Crystal, Space group, Case, Method, Remark, Result
CaCu₂O₂, "I4₁/amd, #141", (100) face, r2SCAN+rVV10, may be polar, surface formation energy 1.15 J m-2
BiRu2O6, P-31m, -, r²SCAN, -, shear modulus G 63 GPa; E 166 GPa
Fe6CoAl, P4/mmm, -, r²SCAN, -, shear modulus G 91 GPa; E 232 GPa
Zr₂Co₁₇, "R3̄m, #166", -, r²SCAN, -, cell volume per atom 12.1 Å3/atom
LiMgH₃, "R3c, #161", (213̄1) face, r²SCAN, -, surface formation energy 0.72 J m-2
Co₃O₂F₄, "P2₁/c, #14", -, HSE, -, average altermagnetic spin splitting (HSE06) 0.0271 eV
Na2CoGaO4, Pc, -, HSE, -, cell volume per atom 13.4 Å3/atom
GdAuTe₂, "P3m1, #156", -, HSE, -, calculated electronic band gap 0.98 eV
NiGa₂, "I4/mmm, #139", "(101) face, spin-restricted", r2SCAN+rVV10, -, surface formation energy 1.50 J m-2
PbCuAsO₄, "P1̄, #2", -, r2SCAN+U, -, calculated electronic band gap 2.60 eV
LaCu, "Cmcm, #63", spin-restricted, r²SCAN, -, cell volume per atom 24.8 Å3/atom
InSiS₃, "P3̄1m, #162", -, r2SCAN+rVV10, -, formation enthalpy -0.73 eV per atom